First-principles data

RPBE + dilute-defect thermodynamics run on cobalt disilicide (CoSi2) (space group Fm-3m, cubic), off-stoichiometric, +0.2 at.% Si (remark: the same calculation in r2SCAN missed its lab check on diffusion in compounds; a lower path may exist) finished: Q_eff (300 °C, Co antisite-vacancy pair, formation + migration) = 6.37 eV
LAK on r2SCAN geometries run on amorphous InGaZnO4 quenched at 270 K/ps, O atom (bonded to 1 In, 2 Ga and 1 Zn; 3.36 Å from the defect) at interstitial H (charge +1; as a hydroxyl; nearest metals Ga at 2.4 Å, Zn at 2.5 Å, Zn at 2.6 Å, In at 2.9 Å and Zn at 2.9 Å) (remark: such values missed their lab check; a learned potential made the glass; includes a lasting rearrangement of the glass) finished: nuclear quadrupole coupling constant C_Q of ¹⁷O = 1.54 MHz
HISS run on 2H-aluminium nitride, mercury dopant on an aluminum site (Hg_{Al}), total spin moment of 2 μB in the +1 charge state and 1 μB in the 0 charge state (remark: such barriers missed their lab check, and real ones can be far lower) finished: Marcus barrier for hole capture in charge state 0 = 0.03 eV
harmonic transition-state theory on r2SCAN+rVV10//rev-vdW-DF2 run on reaction CpH* → (Cp)* + H* on Si-terminated ZrSi2(021) (axes c < a < b) (remark: the same calculation in rev-vdW-DF2 missed its lab check on barriers) finished: lg(k_fwd/s⁻¹) at 200 °C = 3.3, lg(k_fwd/s⁻¹) at 300 °C = 5.2, lg(k_fwd/s⁻¹) at 400 °C = 6.5, log10 kb (s⁻¹ per site, unit coverages) at 300 °C = 3.5, log10 of the reaction probability per gas-surface collision at 300 °C = 0.0
r2SCAN+rVV10 on r2SCAN geometries run on Si(111), with one H on each top Si atom, then modified (added H: 1.7 per nm²), recoil ejection of SiH from the surface, center-of-mass impulse on SiH along the outward normal, with its Si atom 1.50 Å below the highest atom and 3 Si-Si bonds to the substrate, cell area 1.15 nm², T = 0 K (remark: the same calculation in r2SCAN missed its lab check on differences between elements' cohesive energies) finished: energy required to fully detach neutral SiH without re-optimisation of either fragment = 7.39 eV
r2SCAN+rVV10 run on a-SiCN:H (39 at.% H, Si36N22C28H54), reaction Si-N + CH3OH → Si-OCH3 + H-N of one molecule with one Si-N bond, at one 1.77 Å bond picked as typical, with the attacked Si bonded to 1 N and 3 C, and the leaving N to 3 Si at angles of 113° and 119° to the bond, in the product (remark: the glass is a bond-switching model) finished: distance between the attacked Si and the leaving N = 3.38 Å, distance of the molecule's oxygen atom from the attacked silicon atom = 1.67 Å, d(O_molecule–H_transferred) = 1.62 Å, N(leaving)–H(transferred) distance = 1.03 Å
r2SCAN-D4//ωB97X-D3(BJ) run on gaseous CF2Cl, name: chlorodifluoromethyl radical (remark: not checked against measurements) finished: vertical ionization energy = 10.01 eV, EA_v = 0.34 eV, first VDE of the corresponding monoanion = 3.30 eV
r2SCAN with semicore states run on amorphous In-Ga-Zn-O (In:Ga:Zn = 3:1:2), O atom (bonded to 1 In and 2 Ga at 1.84 to 2.34 Å), defect-free quenched configuration #6 (remark: such values missed their lab check; a learned potential made the glass) finished: nuclear quadrupole coupling constant C_Q of ¹⁷O = 4.45 MHz
scalar-relativistic r2SCAN run on an isolated pair of neutral Mn and Hg atoms, lowest electronic state found, the interaction energy over the bare nuclei's repulsion (remark: not checked against measurements) finished: screening function of the repulsive pair potential at 0.3 Å = 0.114, screening function of the repulsive pair potential at 0.35 Å = 0.0883, screening function of the repulsive pair potential at 0.4 Å = 0.0686, screening function of the repulsive pair potential at 0.45 Å = 0.0543, screening function of the repulsive pair potential at 0.5 Å = 0.0437, screening function of the repulsive pair potential at 0.6 Å = 0.0286
r2SCAN on r2SCAN+rVV10 geometries run on amorphous LaAlO3, reaction La-O + NH3 → La-NH2 + H-O of one molecule with one La-O bond, at one 2.33 Å bond picked as typical, with the attacked La bonded to 7 O, and the leaving O to 1 Al and 2 La at angles of 98° and 131° to the bond (remark: the same calculation in r2SCAN+rVV10 missed its lab check on reaction energies; a learned potential made the glass; other bonds change too; the search is unsure in glasses with a metal) finished: overall reaction energy from the free gas molecule and guest-free glass to the product (negative if downhill) = 1.56 eV
r2SCAN with semicore states run on amorphous In-Ga-Zn-O (In:Ga:Zn = 2:1:1), O atom (bonded to 3 In at 2.07 to 2.19 Å), defect-free quenched configuration #4 (remark: such values missed their lab check; a learned potential made the glass) finished: nuclear quadrupole coupling constant C_Q of ¹⁷O = 4.03 MHz
DFT (PBEsol) run on Pb-substituted Ruddlesden-Popper Sr3Ti2O7 (2 Pb on Sr sites per 2 f.u.), most stable of the configurations tested, unstressed P-1 structure (remark: not checked against measurements) finished: lowest optical phonon frequency ω(Γ) for the 24-atom cell with no LO-TO correction = 56 cm^-1, highest optic-mode wavenumber at the Brillouin-zone centre (cell of 24 atoms, LO–TO splitting omitted) = 803 cm^-1
harmonic transition-state theory on optB88-vdW//rev-vdW-DF2 run on surface reaction HCl_ads → Cl_ads + H_ads on the Si termination of IrSi(011) (cell parameters b < a < c) (remark: the same calculation in rev-vdW-DF2 missed its lab check on barriers) finished: lg(k_fwd/s⁻¹) at 200 °C = 11.8, lg(k_fwd/s⁻¹) at 300 °C = 11.9, lg(k_fwd/s⁻¹) at 400 °C = 11.9, log10 kb (s⁻¹ per site, unit coverages) at 300 °C = 1.3, log10 of the reaction probability per gas-surface collision at 300 °C = -0.1
DD-PBE0 run on H2 as a molecular interstitial in an amorphous oxide with cation composition Ga:Zn = 1:5, mean over positions adjacent to cavities, electron chemical potential at the CBM, measured from H2 gas (remark: a learned potential made the glass; not checked against measurements) finished: defect formation energy ΔEf (charge state 0, H2 not dissociated) = 0.15 eV
r2SCAN+rVV10 run on clean molybdenum (110) surface, MoCl5 adsorbed on a full inhibitor layer of acetic acid (bound by AcOH → C2H3O* + O* + ½ H2; 3.9 per nm²), slab cell with a surface area of 1.54 nm² (remark: not checked against measurements) finished: non-dissociative adsorption energy (negative if bound) = -2.48 eV
r2SCAN+rVV10 run on wurtzite AlN:In with 16.7% cation substitution and In columns running along the c axis, zero stress, Al40In8N48 supercell, lowest-energy unconstrained polarization switching path found for 48 formula units finished: saddle-point volume per cation site = 22.58 Å^3, c/a ratio at the saddle point = 1.604, calculated bandgap (at the transition state) = 3.26 eV
DFT (r2SCAN) run on Si substituting for Co at the coincidence interface of B20 CoSi(001) with bcc Ta(110), substituting on the most compressed Co site, one antisite atom per 1.15 nm², matched at 6:15 surface cells, rotated by 1°, Ta strained by 2.7% and -3.2% (remark: not checked against measurements; an idealized interface, with no sites tried inside the Ta; the host has moments that may be an artifact; the interface was relaxed in a higher electronic state) finished: solute binding energy relative to a substitutional site in bulk CoSi, negative if bound = -0.65 eV
ωB97M-V/SMD//B3LYP-D4 with 12 explicit outer waters run on Mn(OH)2(H2O)4⁺ (aq), octahedral, S = 2 finished: average summed intrinsic atomic orbital charge of the outer-sphere waters = 0.27 e
rev-vdW-DF2 run on SiH3 adsorbate on a tetragonal MoSi2(112) slab with Si termination and a pre-existing F adlayer of 14.5 atoms nm⁻², lateral cell area: 1.24 nm² (remark: the surface itself rearranges; the layer rearranges into a higher form than its reference, and a lower one may exist; an adsorbed state may be short-lived; the layer has a lower arrangement that the search missed; may include a further rebuilding of the surface) finished: q_ads (Bader) = 0.32 e, work function change upon adsorption, ΔΦ = -0.62 eV, highest harmonic wavenumber of the adsorbate = 2208 cm^-1
ωB97M-V//PBE0-D3(BJ) run on gas-phase reaction Ge(OtBu)4 + NH3 → Ge(NH2)(OtBu)3 + tBuOH (remark: not checked against measurements; the barrier from the reactants' complex may be much higher) finished: apparent enthalpy barrier of the single step at 298 K, relative to infinitely separated reactants = 111.3 kJ/mol, ΔG‡ (298 K, 1 bar), one step, relative to separated reactants = 158 kJ/mol, ΔG‡ (500 K, 1 bar), one step, relative to separated reactants = 189 kJ/mol, ΔG‡ (700 K, 1 bar), one step, relative to separated reactants = 219 kJ/mol
BEEF-vdW on rev-vdW-DF2 geometries run on bare Cu(111) substrate, ordered monolayer of the carboxylic acid C7HF5O2 (R-COOH → RCOO* + ½ H2, R = pentafluorophenyl) (remark: this kind of calculation missed its lab check) finished: energetically most favorable coverage on a per-molecule basis (out of 2.6, 3.04 and 3.64) = 3.64 molecules/nm²
rev-vdW-DF2 on r2SCAN+rVV10 geometries run on a-Al2O3, reaction Al-O + H2O → Al-OH + H-O of one molecule with one Al-O bond, attack on the Al of an AlO4 unit at one 1.72 Å bond chosen for a low saddle point, leaving O shared by 3 Al at 127° and 148° to that bond (remark: not checked against measurements; a learned potential made the glass; other bonds change too; the search is unsure in glasses with a metal; includes a lasting rearrangement of the glass) finished: E(pre-reaction complex) − E(empty glass) − E(free molecule) = -0.72 eV
r2SCAN+rVV10 run on α-quartz SiO2(0001) with 9.7 geminal silanols per nm², band of the O-H stretch of hydrogen-bonded OH bonded to Si (the higher in wavenumber of 2 such; 7 modes per cell), 1.4 nm² cell (remark: not checked against measurements) finished: IR intensity per cell with the field normal to the surface = 0.7 km/mol
ωB97M-V//PBE0-D3(BJ) run on gas-phase reaction CH3C(NH)NH2 → CH3CN + NH3 (remark: not checked against measurements) finished: 298 K enthalpy of reaction = 34.5 kJ/mol
r2SCAN+rVV10 run on Al-substituted m-phase HfO2 (P21/c) with an Al cation fraction of 6.25% and a compensating O-vacancy fraction of 1.56%, lattice-matched to the polar phase's (001) plane under -1% biaxial strain, own minimum-energy orientation, cation disorder from a single Hf30Al2O63 SQS (remark: not checked against measurements) finished: direction-averaged clamped-strain static permittivity = 16.9, clamped out-of-plane static dielectric constant with the long axis normal to the film and the 2-fold axis in-plane = 14.7, mean electronic dielectric constant = 4.51, lowest principal clamped static permittivity ε^S = 14.2, middle principal static relative permittivity at fixed strain = 17.8, highest principal static relative permittivity at constant strain = 18.5
rev-vdW-DF2 run on Zn in place of one Co atom 0.1 Å below the Co/Si-terminated CoSi(100) surface finished: h_Zn above the clean-surface top atomic plane = 0.30 Å, Zn off-centering distance = 0.38 Å, closest zinc–silicon contact distance = 2.41 Å, closest zinc–cobalt contact distance = 2.64 Å, Bader net atomic charge Q(Zn) = 0.13 e, largest host-lattice atomic displacement u_max = 0.16 Å
RPBE//rev-vdW-DF2 run on elementary step CH3NHCH2* + * → CH3NHCH* + H* on Ru(10-11) (remark: not checked against measurements) finished: reaction energy at infinite separation of the adsorbed species = -0.31 eV
r2SCAN with HSE06 band edges run on B-ditantalum pentoxide (space group C2/c, monoclinic), interstitial silicon (Si_{i}) (remark: a lower state may be missing; a further charge may be stable) finished: q_max (stable charge states) = 4 e, minimum stable charge state = 2 e
r2SCAN+rVV10 run on wurtzite AlN with Gd on 33.3% of the cation sites, (0001) film at -1% biaxial strain, one quasi-random Al32Gd16N48 cell, uniform polarization reversal through the layered hexagonal structure (remark: 4f levels left out) finished: saddle-point volume per cation site = 24.93 Å^3, c/a ratio at the saddle point = 1.579, calculated bandgap (at the transition state) = 2.11 eV
LAK run on Y5Pd2In4 intermetallic (space group Pbam, orthorhombic), crystal structure from r2SCAN, cell edges c, a, b in order of increasing length finished: vF (Fermi-surface average) = 3.99 ×10⁵ m/s
r2SCAN+rVV10 run on Y/V co-substituted Pca2₁ ZrO2 (Y on 9.38% of cation sites, V on 9.38% of cation sites), fully relaxed, single Zr26Y3V3O64 SQS (remark: not checked against measurements; the polar phase is strongly distorted) finished: mean electronic dielectric constant = 5.18
rev-vdW-DF2 on r2SCAN+rVV10 geometries run on amorphous TiO2, reaction Ti-O + HF → Ti-F + H-O of one molecule with one Ti-O bond, lowest found in a search over such bonds (remark: barely checked against measurements; a learned potential made the glass; probably about 0.2 eV too low, to judge by coupled cluster on molecules; the search is unsure in glasses with a metal; the molecule may have easier ways to react; the attacked bond doesn't fully break; the energy may include a settling of the glass) finished: transition state energy ETS (referenced to the free gas and pristine glass) = 0.00 eV